crystal  space group  method  volume [Å³ per atom]
BaSiS3  C2/c  r²SCAN+rVV10  29.2
Ga7Ba2Ge  No. 115  DFT (r2SCAN)  22.5